Simulation summary

harmonic transition-state theory on r²SCAN+rVV10//rev-vdW-DF2 predicts that Nb(CH₃)₃Cl₂* + H* → Nb(CH₃)₂Cl₂* + CH₄* on Si-terminated NbSi₂(101̄2) (remark: the same calculation in rev-vdW-DF2 missed its lab check on barriers) has a log10 of the forward reaction rate per site in s⁻¹ at unit coverages and 200 °C of 3.0, a log10 of the forward reaction rate per site in s⁻¹ at unit coverages and 300 °C of 4.9 and a log10 of the forward reaction rate per site in s⁻¹ at unit coverages and 400 °C of 6.2.
TASK predicts that interstitial-type H defect near the boundary of non-crystalline Al₂O₃ on non-crystalline InGaZn₄O₇ (within amorphous InGaZn₄O₇, 2.2 Å off interface 1, attached to 1 O in charge state q = +1, to 2 Ga in charge state q = -1) (remark: one site in one model; one charge is only metastable; the glass itself may hold the carrier; the same calculation in HSE06 missed its lab check) has a (+1/-1) charge transition level above the a-InGaZn₄O₇ VBM of 2.71 eV.